Computed values

SrAg2Hg (Cmcm), +3.6% uniaxial strain along [001], other dimensions held by PBE => density of states within about 0.2 eV of the Fermi level 0.415 states/eV per atom, uniaxial stress, positive in tension 1.876 GPa
Fe2PtNi (P2/m) by r²SCAN => density of states within about 0.2 eV of the Fermi level 0.854 states/eV per atom, mean Fermi velocity 3.362 10⁵ m/s, spin polarisation near the Fermi level -64.02 %, largest spin moment on one atom 3.042 μB